First-principles data

compound	system	method	mean length of its S-Cu bonds to the surface (before the kick) [Å]	Bader charge of the kicked S (before the kick) [e]	mean Bader charge of the Cu bonded to it (before the kick) [e]
clean Cu(110) surface after addition of 16.7 S/nm²	recoil ejection of S from the surface, outermost surface S, 4-fold coordinated to Cu, kicked straight out along the normal, lateral cell area 0.72 nm², 0 K	r2SCAN	2.27	-0.67	0.51